First-principles data

compound; symmetry; functional; result
Hf3ZrAl8; R3m, rhombohedral; DFT-r2SCAN; V/N 17.2 Å3/atom
BaCO3; C2/m, monoclinic; DFT-r2SCAN; "Bader partial charge averaged over Ba sites 1.69 e; Bader partial charge averaged over C sites 2.33 e; Bader partial charge averaged over O sites -1.34 e"
CoAuS2; P2/c, monoclinic; DFT-r2SCAN; "electron effective mass at 22° from [10−1] 0.10 m_0; electron effective mass at 14° from [101] 0.43 m_0; electron effective mass along [010] 0.48 m_0"
SrPb2SnCl8; Pmmm; r²SCAN+rVV10 shifted to the HSE06 gap; "static index of refraction (electronic only) 2.03; ε_inf 4.13; refractive index n (λ = 589 nm) 2.10; birefringence Δn at long wavelengths 0.004; Δn at 589 nm 0.005; V_d 22"